Simulation summary

## Pb4S3Se in R-3m, -3% biaxial strain in the (0001) plane
MACE-MPA-0 (machine-learned potential) results
E$_{strained}$ − E$_{unstrained}$: 10.49 meV atom⁻¹
mean in-plane stress (negative in compression): -2.022 GPa